DFT results

| crystal | symmetry | case | method | result |
|---|---|---|---|---|
| LaIBr2 | Cmc21 | - | r2SCAN+D3(BJ) | lowest q = 0 optical phonon frequency ν_opt (minus sign if imaginary) 47.87 cm^-1 |
| ZrTiAu8 | P4/m | - | r²SCAN | lowest q = 0 optical phonon frequency ν_opt (minus sign if imaginary) 49.94 cm^-1 |
| Nb2Sn | Cmmm | - | HSE06 | lowest q = 0 optical phonon frequency ν_opt (minus sign if imaginary) 94.28 cm^-1 |
| TiS2 | Pa-3 | - | MACE-MPA-0 (machine-learned potential) | lowest q = 0 optical phonon frequency ν_opt (minus sign if imaginary) -99.60 cm^-1 |
| BiAlPAs | Cc | - | PBEsol | lowest q = 0 optical phonon frequency ν_opt (minus sign if imaginary) 44.97 cm^-1 |
| CaMgBi | I4/mmm | - | HSE06 | lowest q = 0 optical phonon frequency ν_opt (minus sign if imaginary) 54.64 cm^-1 |
| MoSi2-type Ti2Pd | I4/mmm | - | EAM (force field) | lowest q = 0 optical phonon frequency ν_opt (minus sign if imaginary) 184.5 cm^-1 |
| RbMg4P2As | P4/mmm | uniaxially strained by +3.6% along [100], zero transverse strain | PET-OMat-S+D3(BJ) (machine-learned potential) | lowest q = 0 optical phonon frequency ν_opt (minus sign if imaginary) 39.45 cm^-1 |
| Mg2Cd2ZnTe5 | R3m | +1.12% shear, axes [0001] and [1-100] | PBEsol | lowest q = 0 optical phonon frequency ν_opt (minus sign if imaginary) 19.98 cm^-1 |
| Ag2SiTeO6 | R3 | - | PBEsol | lowest q = 0 optical phonon frequency ν_opt (minus sign if imaginary) 76.82 cm^-1 |
| YTlSSe | P-6m2 | under uniaxial strain of -1.2% in the [0001] direction | r²SCAN | lowest q = 0 optical phonon frequency ν_opt (minus sign if imaginary) 34.55 cm^-1; relative permittivity εr (electronic contribution, averaged over directions) 6.921; static refractive index n(0) averaged over directions 2.631; birefringence n∥ − n⊥ relative to the optic axis 0.116 |
| YScAg4 | C2/m | +1% biaxial strain in the (010) plane | SevenNet-0 (machine-learned potential) | lowest q = 0 optical phonon frequency ν_opt (minus sign if imaginary) 68.14 cm^-1 |
| Sb2S5 | C2/c | - | MACE-MPA-0 (machine-learned potential) | lowest q = 0 optical phonon frequency ν_opt (minus sign if imaginary) 20.05 cm^-1 |
| Ti3Ir2CoAl3 | P-62m | - | PBEsol | lowest q = 0 optical phonon frequency ν_opt (minus sign if imaginary) 93.27 cm^-1 |
| CuAgZnGeS4 | I-4 | - | PBEsol | lowest q = 0 optical phonon frequency ν_opt (minus sign if imaginary) 57.71 cm^-1 |
| CaRu2Sb2 | I4/mmm | in the unit cell of LaRu2Sb2 | r²SCAN | lowest q = 0 optical phonon frequency ν_opt (minus sign if imaginary) 100.1 cm^-1; phonon resistivity ρph perpendicular to c at T = 300 K 30.20 μΩ-cm; c-axis resistivity due to electron-phonon scattering at 300 K 16.33 μΩ-cm; e-ph coupling constant 0.251; electron MFP at 300 K 9.893 nm |
| In2O3 | C2/m | under uniaxial strain of +1.5% in the [100] direction | r²SCAN | lowest q = 0 optical phonon frequency ν_opt (minus sign if imaginary) 69.97 cm^-1 |
| RbCaSbI6 | P312 | (0001)-plane biaxial strain: +1.5%, cell clamped out of plane | r²SCAN | lowest q = 0 optical phonon frequency ν_opt (minus sign if imaginary) 18.13 cm^-1 |
| Zr4GeSi | I422 | - | PBEsol | lowest q = 0 optical phonon frequency ν_opt (minus sign if imaginary) 137.5 cm^-1; phonon resistivity ρph perpendicular to c at T = 300 K 30.08 μΩ-cm; c-axis resistivity due to electron-phonon scattering at 300 K 11.96 μΩ-cm; e-ph coupling constant 0.199; electron MFP at 300 K 9.214 nm |
| rock-salt SrO | Fm-3m | -0.5% uniaxial strain along [110] | r²SCAN | lowest q = 0 optical phonon frequency ν_opt (minus sign if imaginary) 214.2 cm^-1 |
| α-MoTe2 | - | uniaxially strained by +1% along [11-20], zero transverse strain | r2SCAN+rVV10 | lowest q = 0 optical phonon frequency ν_opt (minus sign if imaginary) 22.90 cm^-1 |
| LuTiN2 | R-3m | - | r²SCAN | lowest q = 0 optical phonon frequency ν_opt (minus sign if imaginary) 163.8 cm^-1; phonon resistivity ρph perpendicular to c at T = 300 K 20.42 μΩ-cm; c-axis resistivity due to electron-phonon scattering at 300 K 16.22 μΩ-cm; e-ph coupling constant 0.482; electron MFP at 300 K 5.857 nm |
| GaOF | R3m | at 6 GPa | rVV10 | lowest q = 0 optical phonon frequency ν_opt (minus sign if imaginary) 199.8 cm^-1 |
| LuRhF6 | R-3 | - | BLYP | lowest q = 0 optical phonon frequency ν_opt (minus sign if imaginary) 105.7 cm^-1 |
| NbPd2Sn | Fm-3m | - | MACE-MPA-0 (machine-learned potential) | lowest q = 0 optical phonon frequency ν_opt (minus sign if imaginary) 102.6 cm^-1 |
| Ba3Bi2O5Se | P4/mmm | in the unit cell of Ba3In2O5Se | r²SCAN | lowest q = 0 optical phonon frequency ν_opt (minus sign if imaginary) 35.38 cm^-1 |
| Cu2InAlS4 | I-42m | under uniaxial strain of -4.5% in the [001] direction | HSE06 | lowest q = 0 optical phonon frequency ν_opt (minus sign if imaginary) 73.48 cm^-1 |
| Ca2In2S5 | P-3m1 | - | r2SCAN+D3(BJ) | lowest q = 0 optical phonon frequency ν_opt (minus sign if imaginary) 30.61 cm^-1 |
| Ti3WCN | Imm2 | - | PBEsol | lowest q = 0 optical phonon frequency ν_opt (minus sign if imaginary) 164.6 cm^-1; e-ph coupling constant 0.324; electron MFP at 300 K 5.241 nm |
| ZrZnPb2 | P4/mmm | at 1.5 GPa | r²SCAN | lowest q = 0 optical phonon frequency ν_opt (minus sign if imaginary) 56.04 cm^-1 |
| Cu3Sn | P63/mmc | +2% biaxial strain in the (0001) plane, other dimensions held | HSE06 | lowest q = 0 optical phonon frequency ν_opt (minus sign if imaginary) 79.78 cm^-1 |
| HfW4Se10 | P-3m1 | - | rVV10 | lowest q = 0 optical phonon frequency ν_opt (minus sign if imaginary) 12.67 cm^-1 |